According to HSE, a gold-for-cadmium substitution (next to 4 S) in Mg$_2$Cd$_3$S$_4$Te (I-4m2, tetragonal) (1 in every 15 substituted) (remark: doubtful: the cell isn't fully relaxed) has a substitutional energy of 2.9 eV.
According to HSEsol, a (101)-oriented film of ZrRh$_5$Al$_4$ (thickness ≈ 9 Å, indices referred to the ordered cell, Mg substituted for the outermost Al) has a calculated E$_g$ of 0.0 eV.
According to HSE, a niobium-for-tantalum substitution in TaW$_6$Mo (P4/mmm, tetragonal) (1 in every 4 substituted) has a density of states within about 0.4 eV of the Fermi energy of 0.307 states/eV per atom.
According to HSE, Co3Pt2NiSi3 (P3m1) has a calculated E$_g$ of 0.0 eV.
According to r²SCAN+D3(BJ)-ATM, Rh$_3$Al$_4$(0001) (R-3m, rhombohedral) (13.4 Å thick layer) has a density of states within about 0.2 eV of the Fermi energy of 0.448 states/eV per atom.
According to WC, a neutral iron vacancy in Be$_{12}$Fe (I4/mmm, tetragonal) (52-atom host supercell) has a density of states within about 0.4 eV of the Fermi energy of 0.179 states/eV per atom.
According to HSE, InGa$_4$P$_4$Sb(1 0 0) (Imm2, orthorhombic) (7.9 Å thick layer) has a surface formation energy of 0.6 J/m2.
At the r²SCAN level, a (001)-oriented film of NiSi (slab thickness of about 11 Å) shows a density of states within about 0.2 eV of the Fermi energy of 0.350 states/eV per atom.
According to r²SCAN+D4, Cd$_2$ZnS$_3$ (Pmn2$_1$, orthorhombic) has a heat of formation of -0.9 eV per atom.
According to HSE, Rb$_3$O$_4$F(1 0 0) (I4/mmm, tetragonal) (4.0 Å thick layer) (remark: doubtful: it includes the strain energy of another functional's geometry) has a surface formation energy of 0.2 J/m2.
According to HSE, a vanadium-for-zinc substitution in Hg$_3$ZnTe$_4$ (R3m, rhombohedral) (1 in every 4 substituted) (remark: doubtful: it includes the strain energy of another functional's geometry) has a substitutional energy of 0.3 eV.
At the vdW-DF3-opt2 level, La$_3$RhPt$_2$In$_3$(10-10) (P-62m, hexagonal) (19.9 Å thick layer) (remark: doubtful: it includes the strain energy of another functional's geometry) shows a surface formation energy of 1.3 J/m2.
At the HSE06+D3(BJ) level, AgGeSeS$_2$ (C2/m, monoclinic) shows a calculated E$_g$ of 0.0 eV.
At the SCAN+rVV10 level, the (100) surface of SrAg2Al2 (I4/mmm) (8.7 Å film) shows a work function Φ of 3.6 eV.
At the r²SCAN level, ζ-V$_4$C$_3$(10-11) (10.0 Å thick layer) shows a work function Φ of 4.8 eV.
According to r²SCAN, TaWCo$_4$(10-10) (P-3m1, trigonal) (12.1 Å thick layer) (remark: doubtful: it includes the strain energy of another functional's geometry) has a surface formation energy of 3.1 J/m2.